Calculated properties

Nb$_2$TiB$_4$ (Immm, No. 71) by PBEsol => volume 10.0 Å3/atom